Simulation summary

| crystal | symmetry | functional | result |
|---|---|---|---|
| LiBaAgS₂ | Cmme | r2SCAN meta-GGA | electron density-of-states effective mass 0.47 m_0; 300 K effective density of conduction-band states NC 8e+18 per cm³; ΔE to next CB 0.38 eV; hole mass 0.75 m_0; mdh* 1.6 m_0; effective valence band density of states (300 K) 5.1e+19 per cm³ |
| defect pyrochlore NaSbO₃ | - | r2SCAN meta-GGA | electron density-of-states effective mass 0.31 m_0; 300 K effective density of conduction-band states NC 4.3e+18 per cm³; ΔE to next CB 2.47 eV; hole mass 3.8 m_0; mdh* 14 m_0; effective valence band density of states (300 K) 1.3e+21 per cm³ |
| Sc₂Ti₂O₅Se₂ | I4/mmm | r2SCAN meta-GGA | electron density-of-states effective mass 2.1 m_0; 300 K effective density of conduction-band states NC 7.8e+19 per cm³; ΔE to next CB 0.02 eV; hole mass 0.74 m_0; mdh* 3.0 m_0; effective valence band density of states (300 K) 1.3e+20 per cm³ |
| Sr2Nb2O7 | Cmc21 | r2SCAN meta-GGA | electron density-of-states effective mass 1.5 m_0; 300 K effective density of conduction-band states NC 4.7e+19 per cm³; ΔE to next CB 0.08 eV; hole mass 3.1 m_0; mdh* 6.7 m_0; effective valence band density of states (300 K) 4.4e+20 per cm³ |
| KSi2P3 | C2/c | r2SCAN meta-GGA | electron density-of-states effective mass 0.69 m_0; 300 K effective density of conduction-band states NC 1.4e+19 per cm³; ΔE to next CB 0.00 eV; hole mass 1.8 m_0; mdh* 6.5 m_0; effective valence band density of states (300 K) 4.2e+20 per cm³ |
| NpGe₂F₈ | C2/m | r2SCAN+rVV10 | electron density-of-states effective mass 13 m_0; 300 K effective density of conduction-band states NC 1.2e+21 per cm³; gap to the next-higher conduction band in the same spin channel 0.19 eV; ΔE from CBM to opposite-spin CBM 0.71 eV; hole mass 25 m_0; mdh* 13 m_0 |
| H₃B₃O₆ | Pnma | r2SCAN+rVV10 | electron density-of-states effective mass 0.57 m_0; 300 K effective density of conduction-band states NC 1.1e+19 per cm³; ΔE to next CB 1.11 eV; hole mass 3.7 m_0; mdh* 15 m_0; effective valence band density of states (300 K) 1.4e+21 per cm³ |
| Cu3GaAl2Se6 | C2 | r2SCAN meta-GGA | electron density-of-states effective mass 0.14 m_0; 300 K effective density of conduction-band states NC 1.4e+18 per cm³; ΔE to next CB 0.86 eV; hole mass 0.86 m_0; mdh* 0.93 m_0; effective valence band density of states (300 K) 2.2e+19 per cm³ |
| C₁₅H₁₉NO₄S | P2₁ | r2SCAN+rVV10 | electron density-of-states effective mass 10 m_0; 300 K effective density of conduction-band states NC 8.5e+20 per cm³; ΔE to next CB 0.00 eV; hole mass 12 m_0; mdh* 7.6 m_0; effective valence band density of states (300 K) 5.2e+20 per cm³ |
| K₂AgNpCl₈ | P2/m | r2SCAN+rVV10 | electron density-of-states effective mass 2.9 m_0; 300 K effective density of conduction-band states NC 1.3e+20 per cm³; gap to the next-higher conduction band in the same spin channel 1.31 eV; ΔE from CBM to opposite-spin CBM 1.90 eV; hole mass 9.8 m_0; mdh* 5.7 m_0 |
| CePrBr₅ | P2₁/m | r2SCAN+rVV10 | electron density-of-states effective mass 5.9 m_0; 300 K effective density of conduction-band states NC 3.6e+20 per cm³; gap to the next-higher conduction band in the same spin channel 0.00 eV; ΔE from CBM to opposite-spin CBM 0.02 eV; hole mass 4.0 m_0; mdh* 3.2 m_0 |
| C₁₆H₁₁NO | P1̄ | r2SCAN+rVV10 | electron density-of-states effective mass 7.4 m_0; 300 K effective density of conduction-band states NC 5e+20 per cm³; ΔE to next CB 0.22 eV; hole mass 6.6 m_0; mdh* 6.8 m_0; effective valence band density of states (300 K) 4.4e+20 per cm³ |
| K₂PbZrTe₄ | P2/m | r2SCAN+rVV10 | electron density-of-states effective mass 1.4 m_0; 300 K effective density of conduction-band states NC 4.1e+19 per cm³; ΔE to next CB 0.81 eV; hole mass 0.44 m_0; mdh* 0.55 m_0; effective valence band density of states (300 K) 1e+19 per cm³ |
| KTP-type KSnO(PO₄) | - | r2SCAN meta-GGA | electron density-of-states effective mass 0.47 m_0; 300 K effective density of conduction-band states NC 8.2e+18 per cm³; ΔE to next CB 0.65 eV; hole mass 4.0 m_0; mdh* 5.1 m_0; effective valence band density of states (300 K) 2.9e+20 per cm³ |
| SrHf4N6 | Cmcm | r2SCAN meta-GGA | electron density-of-states effective mass 0.77 m_0; 300 K effective density of conduction-band states NC 1.7e+19 per cm³; ΔE to next CB 0.00 eV; hole mass 1.4 m_0; mdh* 2.4 m_0; effective valence band density of states (300 K) 9.1e+19 per cm³ |
| RbAlTe₂ | I4/mcm | r2SCAN+rVV10 | electron density-of-states effective mass 0.37 m_0; 300 K effective density of conduction-band states NC 5.6e+18 per cm³; ΔE to next CB 1.51 eV; hole mass 0.78 m_0; mdh* 2.8 m_0; effective valence band density of states (300 K) 1.2e+20 per cm³ |
| Sr₃ZrF₁₀ | Cmcm | r2SCAN meta-GGA | electron density-of-states effective mass 9.5 m_0; 300 K effective density of conduction-band states NC 7.3e+20 per cm³; ΔE to next CB 0.01 eV; hole mass 11 m_0; mdh* 7.9 m_0; effective valence band density of states (300 K) 5.6e+20 per cm³ |
| Zn2As2O7 | C2/c | r2SCAN meta-GGA | electron density-of-states effective mass 0.34 m_0; 300 K effective density of conduction-band states NC 5e+18 per cm³; ΔE to next CB 1.94 eV; hole mass 1.5 m_0; mdh* 2.1 m_0; effective valence band density of states (300 K) 7.5e+19 per cm³ |
| LiMoO₂(PO₄) | P2₁/c | r2SCAN meta-GGA | electron density-of-states effective mass 9.9 m_0; 300 K effective density of conduction-band states NC 7.8e+20 per cm³; ΔE to next CB 0.00 eV; hole mass 7.5 m_0; mdh* 7.5 m_0; effective valence band density of states (300 K) 5.1e+20 per cm³ |
| Sr₂ScInSe₅ | Cmc2₁ | r2SCAN+rVV10 | electron density-of-states effective mass 0.68 m_0; 300 K effective density of conduction-band states NC 1.4e+19 per cm³; ΔE to next CB 0.10 eV; hole mass 1.3 m_0; mdh* 1.4 m_0; effective valence band density of states (300 K) 4e+19 per cm³ |
| CsCo2SbBr8 | R-3 | r2SCAN+U+rVV10 | electron density-of-states effective mass 13 m_0; 300 K effective density of conduction-band states NC 1.2e+21 per cm³; gap to the next-higher conduction band in the same spin channel 0.17 eV; hole mass 7.0 m_0; mdh* 11 m_0; effective valence band density of states (300 K) 9.4e+20 per cm³ |
| wesselsite (SrCuSi₄O₁₀) | - | r2SCAN meta-GGA | electron density-of-states effective mass 17 m_0; 300 K effective density of conduction-band states NC 1.7e+21 per cm³; gap to the next-higher conduction band in the same spin channel 0.00 eV; ΔE from CBM to opposite-spin CBM 1.97 eV; hole mass 41 m_0; mdh* 12 m_0 |
| BaBi₂S₄ | P6̄ | r2SCAN+rVV10 | electron density-of-states effective mass 1.4 m_0; 300 K effective density of conduction-band states NC 4.3e+19 per cm³; ΔE to next CB 0.01 eV; hole mass 3.1 m_0; mdh* 6.7 m_0; effective valence band density of states (300 K) 4.4e+20 per cm³ |
| Sr₂CeCu₂Se₅ | C2/m | r2SCAN meta-GGA | electron density-of-states effective mass 23 m_0; 300 K effective density of conduction-band states NC 2.7e+21 per cm³; ΔE to next CB 0.00 eV; hole mass 1.6 m_0; mdh* 2.5 m_0; effective valence band density of states (300 K) 1e+20 per cm³ |